Calculated properties

According to ωB97M-V on a saddle from the learned potential OrbMol-v2, the gas-phase reaction Ru(C2H5)Cp(CO)2 + HOSiH2OSiH2OH → Ru(OSiH2OSiH2OH)Cp(CO)2 + C2H6 (path: proton relay through the neighboring OH; second reactant: a molecular model of a pair of neighbouring silanols; surface modeled: silica) (remark: not checked against measurements; DFT didn't confirm this saddle; the direct proton transfer may be lower) has a TS electronic energy relative to the isolated reactants (singlet surface, step 2 of 2) of 131.2 kJ mol⁻¹.

According to PBE0-D3(BJ) on a saddle from the learned potential OrbMol-v2, the exchange reaction Ti(CH3)Cl3(g) + Al(C2H5)3(g) → Ti(C2H5)(CH3)Cl2(g) + Al(C2H5)2Cl(g) (remark: not checked against measurements; DFT didn't confirm this saddle) has a TS electronic energy relative to the isolated reactants (singlet surface, step 2 of 2) of -24.9 kJ mol⁻¹.

At the PBE0-D3(BJ) on a saddle from the learned potential OrbMol-v2 level, PtCl2(CO)2 + PH3 → Pt(PH2)Cl(CO)2 + HCl (gas-phase protonolysis) (remark: not checked against measurements; DFT didn't confirm this saddle) shows a TS electronic energy relative to the isolated reactants (singlet surface, step 1 of 2) of 5.7 kJ mol⁻¹ and a TS electronic energy relative to the isolated reactants (singlet surface, step 2 of 2) of 54.1 kJ mol⁻¹.

According to ωB97M-V on a saddle from the learned potential OrbMol-v2, the gas-phase protolysis Si(OCH3)4 + HCl → SiCl(OCH3)3 + CH3OH (remark: not checked against measurements; DFT didn't confirm this saddle) has a relative electronic energy ΔE of the singlet TS (separated reactants as zero) of 52.3 kJ mol⁻¹.